Computed values

| crystal | space group | theory | remark | result |
|---|---|---|---|---|
| triclinic C18H28Cl2F10P2Pd | P-1, No. 2 | r2SCAN+rVV10 | - | electron mass (at 12° from [10−1]) 42 m_e |
| orthorhombic Cu2 Mg1 Sr1 | Pmmn, No. 59 | r2SCAN meta-GGA | - | formation energy -0.03 eV per atom |
| monoclinic C4 La1 Sr1 | C2/m, No. 12 | r2SCAN meta-GGA | metallic, and in good metals electrons carry most of the heat | bulk over shear modulus 2.14; longitudinal sound speed 5.27 km/s; transverse sound speed 2.83 km/s; mean sound speed 3.16 km/s; Debye temperature 359 K; minimum lattice thermal conductivity 0.89 W/(m K) |
| trigonal Ag1 F6 Ge1 K1 | P312, No. 149 | r2SCAN+SOC | - | valence spin splitting 0.00 meV; conduction spin splitting 0.00 meV |
| orthorhombic Ga1 Mg1 Pd1 | Pnma, No. 62 | r2SCAN meta-GGA | - | absorption of a small sphere in water (400 to 700 nm) 23 μm²/μm³; absorption of a small sphere in water (700 to 1350 nm) 3.8 μm²/μm³ |
| cubic Ni4 U1 Zn1 | F-43m, No. 216 | r2SCAN meta-GGA | - | states at the Fermi level per eV per atom of its element (U 6d) 0.21; states at the Fermi level per eV per atom of its element (U 5f) 2.62; states at the Fermi level per eV per atom of its element (Ni 3d) 0.81; states at the Fermi level per eV per atom of its element (Zn 3d) 0.006 |
| tetragonal As4 Pd4 Ti3 | I-42m, No. 121 | r2SCAN shifted to the HSE06 gap | - | refractive index at long wavelengths 4.20; electronic permittivity 17.7; refractive index at 589 nm 6.13; birefringence at long wavelengths 0.048; birefringence at 589 nm 0.159; onset of direct absorption at 1 per μm 1.54 eV |
| weberite-type Ag2NiAlF7 | - | r2SCAN+U | - | bulk modulus 88 GPa |